In2AsP (P-4m2)
functional: Boltzmann equation in r²SCAN
proportion of κL due to wave-like phonon tunnelling at room temperature (Boltzmann equation, r2SCAN): 0.08 %
κL anisotropy (max/min) at room temperature from the r²SCAN phonon BTE: 1.06
lattice contribution to the thermal conductivity along the least conducting axis at room temperature, calculated by solving the BTE with the r²SCAN functional: 39.88 W/(m K)
average phonon broadening relative to mode frequency at room temperature from the BTE with the r2SCAN functional: 0.88 %
orientationally averaged κ_lat at room temperature from r2SCAN: 41.5 W/(m K)

cubic RuSn (No. 198), (201) surface
functional: r2SCAN
surface energy per unit area: 1.59 J/m^2